DFT results

crystal & theory & remark & result \\
\hline
Fm-3m Al(100) on P-3m1 HfTe2(0001), fit 2 & r2SCAN+rVV10 & - & separation work 0.423 J m-2; shortest distance across the interface 3.05 Å; contact potential V$_{c}$ -0.409 eV \\
Bi$_{4}$Se$_{3}$ (0001) (R$\bar{3}$m) deposited on Y$_{6}$WO$_{12}$ (10$\bar{1}$1) (R$\bar{3}$) & r2SCAN+rVV10 & this method failed a lab check: work of separation & separation work 0.457 J m-2 \\